Simulation summary

- TiWB(010) surface [Cmcm]: the study of adsorption in HSE06+D4 (starting from r2SCAN's structures) (remark: on one of two sides that nearly tie) adsorption energy E$_{ads}$ of CO calculated using HSE06 with the D4 dispersion correction -4.14 eV
- Mg$_{5}$Rh$_{2}$ [P6$_{3}$/mmc]: r²SCAN formation energy per atom -0.37 eV per atom
- MgCdSe$_{2}$ [P-4m2], substitutional Tl impurity at the Mg site: the study of a defect (r2SCAN+rVV10, along one configuration coordinate) full width at half maximum of the defect emission at 300 K 0.40 eV, defect Huang-Rhys factor S 27.9
- HfTeO$_{5}$ [Cc]: r2SCAN, averaged at 300 K, over all directions direction-averaged hole mass 4.81 mₑ
- RbTaWO6 [Imma]: r2SCAN+rVV10 formation energy per atom -2.73 eV per atom
- YV$_{3}$O$_{9}$ [C2/c]: r²SCAN formation energy per atom -2.82 eV per atom
- inverse spinel magnesium indium sulfide [Imma]: LDA shear modulus μ 28 GPa, elastic modulus 74 GPa
- PdSi$_{31}$B$_{16}$P$_{16}$ [C2]: r²SCAN magnetization M 0.00 μB/atom
- TiFeNi$_{14}$ [P4/mmm]: r²SCAN magnetization M 0.71 μB/atom
- LiHf$_{4}$N$_{5}$ [I4/m]: r2SCAN+rVV10 volume per atom 11.2 Å³ per atom
- Mg$_{7}$OsBe$_{8}$Si$_{16}$P$_{32}$ [P1]: r2SCANh (remark: the magnetic order is undecided) magnetization M 0.03 μB/atom
- beta-CdP2 [P43212], (112) surface: r²SCAN γ$_{surf}$ 0.67 J/m^2